Simulation summary

With r²SCAN, we obtain for Pt₂Co₂GeSi₃ [Pm] (remark: doubtful: it includes the strain energy of another functional's geometry) a formation enthalpy of -0.53 eV per atom.

Calculations on Ge₃Sc₂Se₃Te₃ [C2/m] with optB88-vdW (remark: doubtful: it includes the strain energy of another functional's geometry) yield a formation enthalpy of -0.71 eV per atom.

Calculations on Bi₂Zn₃S₂Cl₈ [C2/m] with DFT-LDA yield a formation enthalpy of -1.22 eV per atom.

Calculations on GeZnSSe [P-6m2] with PET-MAD-S 1.6 (machine-learned potential) (remark: doubtful: it includes the strain energy of another functional's geometry) yield a formation enthalpy of -0.43 eV per atom.